Compound  System  Theory  Remark  Result
an O vacancy near the interface of amorphous La2O3 on amorphous SiO2  2.4 Å into the amorphous La2O3 from interface 1  TASK  one site in one model; the glass itself may hold the carrier; a broken-symmetry spin state; the same calculation in HSE06 missed its lab check  ε(-1/-2) − E_VBM, a-La2O3 4.31 eV
oxygen vacancy near the a-La2O3/a-HfO2 interface  z = 5.4 Å into a-HfO2 (z = 0 at interface 1), bonding neighbors: 3 Hf  r2SCAN  one site in one model; a metastable level in HSE06; the glass itself may hold the carrier; the carrier is trapped on other atoms nearby; the same calculation in HSE06 missed its lab check  ε(0/-1) − E_VBM, a-La2O3 3.72 eV; ε(-1/-2) − E_VBM, a-La2O3 3.16 eV